Computed values

| formula | space group | case | theory | remark | volume [Å³/atom] |
|---|---|---|---|---|---|
| Pb<sub>3</sub>HgZn<sub>3</sub>S<sub>7</sub> | No. 160 | - | LDA | - | 25 |
| FeCo<sub>3</sub>Ni<sub>3</sub> | No. 176 | - | MACE-MPA-0 (machine-learned potential) | - | 11 |
| MgCdHfO4 | Imma | - | PBEsol | - | 13 |
| Co<sub>4</sub>P<sub>6</sub>N<sub>12</sub>S | No. 217 | - | PBEsol | not the ground state | 12 |
| Ga7P6Sb | R3m | - | PET-OMat-S (machine-learned potential) | - | 22 |
| TiTa3B4 | Pmm2 | - | PBEsol | - | 11 |
| Ni<sub>7</sub>AgIn<sub>4</sub> | No. 44 | at 5 GPa | PBEsol | - | 14 |
| Ga3AlN2As2 | P3m1 | - | HSE06 | - | 16 |
| Ti<sub>2</sub>VSi<sub>2</sub> | No. 127 | - | r2SCAN | - | 14 |
| AgNi<sub>8</sub>CuSn<sub>2</sub> | No. 156 | - | HISS | - | 12 |
| RbCrTe<sub>2</sub> | No. 15 | - | PET-OMat-S (machine-learned potential) | - | 38 |
| ScAuIn<sub>5</sub> | No. 123 | - | PET-OMAD-S (machine-learned potential) | - | 23 |